{"compound": "VMnLiF₆", "space_group": "P321, trigonal", "method": "r2SCAN+U, with PBEsol+U's ε∞", "maximum piezoelectric voltage constant g33 [mV m/N]": 36.6, "maximum electromechanical coupling coefficient k_t² [%]": 0.1, "maximum thickness-shear electromechanical coupling coefficient k² [%]": 1.2, "max. harvester FoM e31,f²/ε [GPa]": 1.0}
{"compound": "βII-FeLi₂SiO₄", "method": "r2SCAN+U, with HSE06's ε∞", "maximum piezoelectric voltage constant g33 [mV m/N]": 134.1, "maximum electromechanical coupling coefficient k_t² [%]": 11.3, "maximum thickness-shear electromechanical coupling coefficient k² [%]": 12.7, "max. harvester FoM e31,f²/ε [GPa]": 15.5}
{"compound": "NiCdP₂O₇", "space_group": "C2, monoclinic", "method": "r2SCAN+U, with HSE06's ε∞", "maximum piezoelectric voltage constant g33 [mV m/N]": 82.7, "maximum electromechanical coupling coefficient k_t² [%]": 1.4, "maximum thickness-shear electromechanical coupling coefficient k² [%]": 13.6, "max. harvester FoM e31,f²/ε [GPa]": 16.2}
{"compound": "Mo₃GdBaKO₁₂", "space_group": "Cc, monoclinic", "method": "r2SCAN+U, with HSE06's ε∞", "maximum piezoelectric voltage constant g33 [mV m/N]": 26.8, "maximum electromechanical coupling coefficient k_t² [%]": 0.4, "maximum thickness-shear electromechanical coupling coefficient k² [%]": 0.4, "max. harvester FoM e31,f²/ε [GPa]": 0.2}
{"compound": "V₄CoNiO₁₂", "space_group": "P1, triclinic", "method": "r2SCAN+U, with HSE06's ε∞", "maximum piezoelectric voltage constant g33 [mV m/N]": 3.9, "maximum electromechanical coupling coefficient k_t² [%]": 0.0, "maximum thickness-shear electromechanical coupling coefficient k² [%]": 0.0, "max. harvester FoM e31,f²/ε [GPa]": 0.0}
{"compound": "Mo₃VFeMgO₁₄", "space_group": "P1, triclinic", "method": "r2SCAN+U, with HSE06's ε∞", "maximum piezoelectric voltage constant g33 [mV m/N]": 183.5, "maximum electromechanical coupling coefficient k_t² [%]": 16.3, "maximum thickness-shear electromechanical coupling coefficient k² [%]": 14.6, "max. harvester FoM e31,f²/ε [GPa]": 6.5}
{"compound": "Fe₈MnZn₃O₁₆", "space_group": "R3m, rhombohedral", "method": "r2SCAN+U, with HSE06's ε∞", "maximum piezoelectric voltage constant g33 [mV m/N]": 2.9, "maximum electromechanical coupling coefficient k_t² [%]": 0.0, "maximum thickness-shear electromechanical coupling coefficient k² [%]": 0.0, "max. harvester FoM e31,f²/ε [GPa]": 0.0}